compound  system  method  remark  binding energy against the free atom (positive if bound) [eV]
adsorbed Ru monomer on the half-monolayer (2×1) phase of O on Mo(110) (O in threefold hollow sites)  surface reaction allowed  PBEsol  the same calculation in r2SCAN+rVV10 missed its lab check; it reacts with the surface, and a lower structure may well be missing  5.80
single W adatom on θ-TaN(0001), with a full layer of NH in the places of the next N  unreacted on the surface  RPBE  the same calculation in r2SCAN+rVV10 missed its lab check; rests on an intact structure that is metastable against reacting with the surface; an idealized termination  3.58
single Ni adatom on Si(111), with one CH3 on each top Si atom  unreacted on the surface  r2SCAN+rVV10  this method missed its lab check; an atom lies within the surface  4.04
single Ir adatom on α-cristobalite SiO2(101) with 4.9 Cl per nm²  unreacted on the surface  PBEsol  the same calculation in r2SCAN+rVV10 missed its lab check; rests on an intact structure that is metastable against reacting with the surface  2.30